{"formula": "YScInAl", "sg": "F-43m", "xc": "DFT (LDA)", "remark": "doubtful", "⟨v_F⟩ [10⁵ m/s]": 3.154}
{"formula": "BiSb2GaTe6", "sg": "P1", "case": "sheet, 2L", "xc": "rVV10", "average nearest-neighbor distance [Å]": 2.890, "vertical distance between the top and bottom atoms [Å]": 18.29, "mean spacing of neighbouring layers [Å]": 10.47}